We ran ωB97M-V//PBE0-D3(BJ) on the gas-phase reaction MoHBr5 → MoBr4 + HBr (remark: not checked against measurements; unsure, as CCSD(T) disagrees) and found that its heat of reaction at 298 K (ΔH, negative if exothermic) is -132.8 kJ mol⁻¹, its ΔG_rxn at 298 K and 1 bar is -175 kJ mol⁻¹, its ΔG_rxn at 500 K and 1 bar is -204 kJ mol⁻¹ and its ΔG_rxn at 700 K and 1 bar is -231 kJ mol⁻¹.

When the gas-phase protolysis ZrF4 + HI → ZrF3I + HF is calculated with r2SCAN-D4//ωB97X-D3(BJ) (remark: the same calculation in ωB97M-V missed its lab check on transition metals' reaction enthalpies), the heat of reaction ΔH at 298 K is 41.1 kJ mol⁻¹.

We ran ωB97M-V//ωB97X-D3(BJ) on the addition reaction OsO₄ + BH₃ → OsH(O)₃(BH₂O) in the gas phase (remark: not checked against measurements) and found that its heat of reaction ΔH at 298 K is -76.1 kJ mol⁻¹, its ΔG_rxn (100 °C, 1 bar) is -29.8 kJ mol⁻¹, its ΔG_rxn (200 °C, 1 bar) is -17.1 kJ mol⁻¹, its ΔG_rxn (300 °C, 1 bar) is -4.5 kJ mol⁻¹ and its ΔG_rxn (400 °C, 1 bar) is 7.9 kJ mol⁻¹.

We ran PBE0-D3(BJ) on the gas-phase reaction Co(iPr-dad)2 → Co(CH3CH(CH3)NCHCHNCHCH3)(iPr-dad) + CH3 (iPr-dad: 1,4-diisopropyl-1,4-diazabutadiene) (remark: not checked against measurements) and found that its ΔH_rxn at 298 K is 215.1 kJ mol⁻¹ and its entropy of reaction at 298 K and 1 bar is 188 J/(mol K).

We ran ωB97M-V//ωB97X-D3(BJ) on the gas-phase reaction Hf(CH3O)3Cp + SiH3NHSiH3 → Hf(N(SiH3)2)(CH3O)2Cp + CH3OH (second reactant: a molecular model of an imide bridge; surface modeled: silicon nitride) (remark: not checked against measurements) and found that its heat of reaction ΔH at 298 K is 34.8 kJ mol⁻¹, its ΔG_rxn (100 °C, 1 bar) is 47.8 kJ mol⁻¹, its ΔG_rxn (200 °C, 1 bar) is 50.6 kJ mol⁻¹, its ΔG_rxn (300 °C, 1 bar) is 53.4 kJ mol⁻¹ and its ΔG_rxn (400 °C, 1 bar) is 56.0 kJ mol⁻¹.

When the gas-phase reaction SiH3OC(CF3)(CHC(CF3)(O)) → SiH3OC(CF3)(CHCO) + CF3 is calculated with optB88-vdW//PBE0-D3(BJ) (remark: not checked against measurements), the ΔH_rxn at 298 K is 316.0 kJ mol⁻¹.

We ran ωB97M-V//PBE0-D3(BJ) in PySCF on the gas-phase reaction Ti(OMe)3(OiPr) → Ti(OH)(OMe)3 + propene (remark: not checked against measurements) and found that its heat of reaction at 298 K (ΔH, negative if exothermic) is 70.8 kJ mol⁻¹.

When the gas-phase reaction Zr(CH3)2Cp2 → Zr(CH3)Cp2 + CH3 is calculated with ωB97M-V//PBE0-D3(BJ) (remark: not checked against measurements), the ΔH_rxn at 298 K is 261.9 kJ mol⁻¹.